At the r²SCAN level, an O atom (bonded to 3 Ga; to 4 Ga without the defect; 2.87 Å from the defect) at an O vacancy holding one H (charge +1; as H on metal; the missing O was bonded to 3 Ga and 1 Zn; nearest metals Ga at 1.7 Å, Ga at 2.1 Å, Ga at 2.3 Å, Zn at 2.8 Å and Ga at 3.5 Å) in amorphous Ga-Zn mixed oxide with a molar Ga-to-Zn ratio of 5:1 (remark: such values missed their lab check; a learned potential made the glass) shows a nuclear quadrupole coupling constant C_Q of ¹⁷O of -3.50 MHz and an asymmetry parameter of the nuclear quadrupole interaction of 0.76.
According to HSE06 on r2SCAN geometries, an O atom (bonded to 3 Ga; 3.75 Å from the defect) at an O vacancy (charge +2; the missing O was bonded to 3 Ga; nearest metals Ga at 2.1 Å, Ga at 2.3 Å, Ga at 2.7 Å, Ga at 2.7 Å and Ga at 3.8 Å) in amorphous In-Ga mixed oxide with a molar In-to-Ga ratio of 1:5 (remark: such values missed their lab check; a learned potential made the glass) has a nuclear quadrupole coupling constant C_Q of ¹⁷O of 4.14 MHz.
At the r²SCAN level, an O atom (bonded to 1 Ga and 3 Zn; to 1 Ga and 2 Zn without the defect; 3.72 Å from the defect) at interstitial H (charge -1; as a hydroxyl; nearest metals Zn at 2.4 Å, Zn at 2.5 Å, Zn at 2.6 Å, Zn at 2.6 Å and Zn at 2.8 Å) in amorphous Ga-Zn mixed oxide with a molar Ga-to-Zn ratio of 1:5 (remark: such values missed their lab check; a learned potential made the glass; it may ionize in a larger cell; metals trap two of the electrons, and in HSE06 such forms are almost never as stable as charge +1; includes a lasting rearrangement of the glass) shows a nuclear quadrupole coupling constant C_Q of ¹⁷O of 2.92 MHz and an asymmetry parameter of the nuclear quadrupole interaction of 0.62.
According to r²SCAN, an O atom (bonded to 2 In and 2 Zn; 3.62 Å from the defect) at interstitial H (charge +1; as a hydroxyl; nearest metals In at 2.6 Å, In at 2.6 Å, In at 2.7 Å, Zn at 2.8 Å and Zn at 2.9 Å) in amorphous In-Zn mixed oxide with a molar In-to-Zn ratio of 2:1 (remark: such values missed their lab check; a learned potential made the glass) has a nuclear quadrupole coupling constant C_Q of ¹⁷O of 2.19 MHz and an asymmetry parameter of the nuclear quadrupole interaction of 0.33.
According to LAK on r2SCAN geometries, an O atom (bonded to 1 In and 2 Ga; 2.87 Å from the defect) at an O vacancy holding one H (charge +1; as H on metal; the missing O was bonded to 1 In, 1 Ga and 1 Zn; nearest metals Ga at 1.9 Å, In at 2.1 Å, Zn at 2.2 Å, Ga at 3.5 Å and Zn at 3.6 Å) in In-Ga-Zn oxide (amorphous, 1:4:1 metal atomic ratio) (remark: such values missed their lab check; a learned potential made the glass) has a nuclear quadrupole coupling constant C_Q of ¹⁷O of 6.39 MHz.
According to HSE06 on r2SCAN geometries, an O atom (bonded to 1 Ga and 3 Zn; 3.68 Å from the defect) at an O vacancy (charge +2; the missing O was bonded to 4 Zn; nearest metals Zn at 2.3 Å, Zn at 2.5 Å, Zn at 2.7 Å, Zn at 2.7 Å and Ga at 3.3 Å) in amorphous Ga-Zn mixed oxide with a molar Ga-to-Zn ratio of 1:1 (remark: such values missed their lab check; a learned potential made the glass) has a nuclear quadrupole coupling constant C_Q of ¹⁷O of -4.42 MHz.
According to HSE06 on r2SCAN geometries, an O atom (bonded to 1 In and 2 Ga; 3.41 Å from the defect) at interstitial H (charge +1; as a hydroxyl; nearest metals In at 2.6 Å, Ga at 2.6 Å, In at 2.7 Å, In at 2.8 Å and In at 3.5 Å) in amorphous In-Ga mixed oxide with a molar In-to-Ga ratio of 2:1 (remark: such values missed their lab check; a learned potential made the glass) has a nuclear quadrupole coupling constant C_Q of ¹⁷O of 4.91 MHz.
At the r²SCAN level, an O atom (bonded to 2 In and 1 Ga; 3.80 Å from the defect) at an O vacancy (charge 0; the missing O was bonded to 2 In and 2 Ga; nearest metals In at 2.0 Å, Ga at 2.0 Å, Ga at 2.4 Å, In at 2.9 Å and In at 3.4 Å) in amorphous In-Ga mixed oxide with a molar In-to-Ga ratio of 1:1 (remark: such values missed their lab check; a learned potential made the glass) shows a nuclear quadrupole coupling constant C_Q of ¹⁷O of 5.63 MHz and an asymmetry parameter of the nuclear quadrupole interaction of 0.23.